First-principles data

- N at an O vacancy near the interface of amorphous Al2O3 with ZnO(11-20), depth in a-Al2O3 = 0.5 Å, relative to interface 1: r²SCAN (remark: one site in one model; shallow levels aren't counted; includes a wider rearrangement of the stack; a charge that is stable in HSE06 wasn't tried in r2SCAN) stable charge with the Fermi level at the VBM of ZnO 2 e, stable charge with the Fermi level at the CBM of ZnO -1 e